With DFT (r2SCAN), we obtain for BaMg2Sb2 [P-3m1] an electronic dielectric permittivity εel (r2SCAN meta-GGA) of 8.76.
With DFT (r2SCAN), we obtain for Al₂CuKTe₄ [I4̄, no. 82] an electronic dielectric permittivity εel (r2SCAN meta-GGA) of 7.49.
With DFT (r2SCAN), we obtain for As₂Cd₂In₂MgSSe₂ [Imm2, no. 44] an electronic dielectric permittivity εel (r2SCAN meta-GGA) of 7.62.
With DFT (r2SCAN), we obtain for AsGaSeSi [C2/m, no. 12] an electronic dielectric permittivity εel (r2SCAN meta-GGA) of 8.69.